* IrTiO4(110) surface (No. 109), 4.6 Å film: PBEsol+DMFT largest lasting moment of a d shell in the paramagnet 0.000 μB, largest instantaneous moment of a d shell 1.192 μB, mass enhancement of the quasiparticles 1.003
* SnCuPdSc(110) surface (No. 216), 6.8 Å film: r²SCAN density of states within about 0.2 eV of the Fermi level 0.641 states/eV per atom
* Sc5SiTe5 (P-1): HSE06 density of states within about 0.4 eV of the Fermi level 0.251 states/eV per atom
* AuRb4I2Cl (No. 10), Se substitutional on Cl, 1 in 4: SevenNet-l3i5+D3(BJ) (machine-learned potential) substitution energy 2.72 eV
* BiSc2SbTe6 (No. 8), neutral Sc-site vacancy (site 1 of 2), 30-atom cell: rVV10 calculated widest gap near the Fermi level 0.683 eV, calculated gap between filled and empty levels 0.000 eV
* InTlCu2S4 (No. 82): HSE06 calculated gap between filled and empty levels 0.537 eV
* MgLaPt4Al2 (R-3m): HSE06 density of states within about 0.4 eV of the Fermi level 0.314 states/eV per atom
* HfTi2Si2 (P4/mbm), neutral Hf-on-Ti antisite, 30-atom cell, from the pure elements: r²SCAN+SOC (remark: doubtful: it includes the strain energy of another functional's geometry) formation energy 0.05 eV
* Ti3MgO6 (No. 148): r²SCAN (remark: doubtful: the gap is so narrow that the bands may be inverted) mean electron effective mass 1.50 electron masses
* Zn6S3Se2Te (No. 8), Sb substitutional on S (site 2 of 3), 1 in 9: r²SCAN lattice constant a 14.86 Å, lattice constant b 3.997 Å, lattice constant c 9.450 Å, mean distance from the doped site to its 4 nearest neighbours 2.596 Å, change in volume per atom 2.101 %
* YAlCO (P63mc): BEEF-vdW mean electron effective mass 0.50 electron masses
* CoTi4Zr(110) surface (No. 123), 6.3 Å film: HSE06 (remark: doubtful: it includes the strain energy of another functional's geometry) surface energy 1.81 J/m²
* YSeF(11-20) surface (No. 194), 3.9 Å film: HSE06 electron affinity 4.68 eV
* CuNiCo5(11-20) surface (No. 160), 6.1 Å film: r²SCAN mean distance to the nearest neighbour 2.359 Å, distance between the film's outermost nuclei 4.899 Å, shortest distance between two atoms 2.322 Å
* Bi2STeI2, neutral S-on-Te antisite in a sheet, 36-atom cell: PBEsol (remark: doubtful) electron affinity 4.67 eV
* TaTiO4(001) surface (No. 13), 5.0 Å film: r²SCAN+SOC electron affinity 4.08 eV